{"formula": "pair of neutral C and Sr atoms in vacuum", "case": "lowest state found, positive when the dipole vector (− to +) points toward Sr", "xc": "scalar-relativistic r2SCAN", "dipole moment μ at an interatomic distance of 1.5 Å [D]": 6.72, "dipole moment μ at an interatomic distance of 1.6 Å [D]": 7.17, "dipole moment μ at an interatomic distance of 1.8 Å [D]": 6.17, "dipole moment μ at an interatomic distance of 2 Å [D]": 2.32}
{"formula": "solid W(acac)(OMe)3O", "case": "molecular crystal, space group P21/c, Z = 4 in the primitive cell", "xc": "rev-vdW-DF2", "W-O bond length (avg.) [angstrom]": 1.953, "shortest intermolecular d(O···H) [angstrom]": 2.32, "shortest intermolecular d(C···H) [angstrom]": 2.69, "closest approach of hydrogen atoms in different molecules [angstrom]": 2.19, "shortest intermolecular d(W···C) [angstrom]": 3.92}
{"formula": "gas-phase ion-pair dissociation e⁻ + MoHCl2 → MoCl2⁺ + H⁻ + e⁻", "xc": "CCSD(T)//ωB97X-D3(BJ)", "remark": "not checked against measurements", "0 K thermochemical limit for the reaction [eV]": 10.36}
{"formula": "aqueous conversion of [Fe(C2H3N3)(H2O)5]³⁺ (octahedral, sextet, ligand bound by 1 ring N, protonated at ring N) to [Fe(C2H4N3)(OH)(H2O)4]³⁺ (octahedral, sextet, ligand bound by 1 ring N, protonated at ring N ×2)", "case": "balanced by liquid water; ligand, in any protonation state: 1,2,4-triazole", "xc": "r2SCAN-D4/SMD//B3LYP-D4 with no outer waters", "remark": "not checked against measurements", "standard Gibbs free energy change at 25 °C [kJ mol⁻¹]": 5.2}
{"formula": "gas-phase reaction CoCp(CO)2 + Si(OH)4 → Co(OSi(OH)3)(CO)2 + CpH", "case": "second reactant: a molecular model of a silanol, in a model with no Si-H; surface modeled: silica", "xc": "transition-state theory with Eckart tunneling on PW6B95-D3(BJ)//ωB97X-D3(BJ)", "remark": "not checked against measurements; needs a change of spin, so may be far slower", "log10 k_HPL (triplet pathway, T = 100 °C, k in cm³/molecule/s)": -27.2, "log10 k_HPL (triplet pathway, T = 200 °C, k in cm³/molecule/s)": -24.5, "log10 k_HPL (triplet pathway, T = 300 °C, k in cm³/molecule/s)": -22.7, "log10 k_HPL (triplet pathway, T = 400 °C, k in cm³/molecule/s)": -21.4}
{"formula": "wurtzite GaN carrying Zn on the cation sublattice at 2.08% site occupancy and O on the anion sublattice at 2.08% site occupancy", "case": "σ = 0, Ga47ZnN47O SQS (one configuration), homogeneous P reversal, wurtzite → h-BN-like → inverted wurtzite", "xc": "LDA", "remark": "the same calculation in r2SCAN+rVV10 missed its lab check; real films switch at far lower fields", "intrinsic switching field from the maximum slope of the energy path, forward [MV/cm]": 40.7, "ideal coercive field from the steepest point of the switching energy profile, backward [MV/cm]": 40.7}
{"formula": "clean (110) facet of Mo", "case": "reaction Mo(NMe2)4 → Mo(NMe2)3* + NMe2* (Mo(NMe2)4 = tetrakis(dimethylamido)molybdenum) at a full inhibitor layer of aniline (bound by aniline → C6H6N* + ½ H2; 2.6 per nm²), less one molecule per cell,, simulation cell cross-section 1.54 nm²", "xc": "r2SCAN+rVV10", "remark": "not checked against measurements", "reaction energy from the separated reactants to the adsorbed products [eV]": -0.71}
{"formula": "polar o-HfO2 with 6.25% of the cations replaced by Y, placed by filling adjacent cation planes normal to its b axis in turn, and 1.56% of the O sites vacant for compensation", "case": "mechanically free Hf30Y2O63 cell, single-domain switching by way of Pbcm, oxygen traversing the cation layers", "xc": "r2SCAN", "remark": "the same calculation in r2SCAN+rVV10 missed its lab check; real films switch at far lower fields", "intrinsic switching field from the maximum slope of the energy path, forward [MV/cm]": 19.0, "ideal coercive field from the steepest point of the switching energy profile, backward [MV/cm]": 19.0}